brookite TiO2 with 1 Sr for Ti and 1 O vacancy in 16 formula units, lowest arrangement found, stress-free by r2SCAN+rVV10 (remark: this method missed its lab check; the rutile cell is partly reconstructed; the rutile cell can't hold a distortion that may lower it; the brookite cell is partly reconstructed; these methods wrongly put other TiO2 phases below rutile; the brookite cell's phonons weren't tested) -> E − E_rutile -49.3 meV per formula unit
brookite TiO2 with 2 Si for Ti in 8 formula units, one quasi-random cell, stress-free by LDA (remark: the same calculation in r2SCAN+rVV10 missed its lab check; these methods wrongly put other TiO2 phases below rutile; the brookite cell's phonons weren't tested) -> E − E_rutile -43.7 meV per formula unit
α-PbO2-type TiO2 with 1 Ga for Ti and 1 Sb for Ti in 8 formula units, lowest arrangement found, stress-free by HSE06 on r2SCAN+rVV10 geometries (remark: the same calculation in r2SCAN+rVV10 missed its lab check; these methods wrongly put other TiO2 phases below rutile; the α-PbO2-type cell's phonons weren't tested) -> E − E_rutile 5.3 meV per formula unit
anatase TiO2:Mg,Ta (1 Mg and 2 Ta at Ti sites, 16-formula-unit cell), minimum-energy configuration among those examined, at zero applied stress by r2SCAN+rVV10 (remark: this method missed its lab check; the rutile cell can't hold a distortion that may lower it; these methods wrongly put other TiO2 phases below rutile) -> E − E_rutile 10.8 meV per formula unit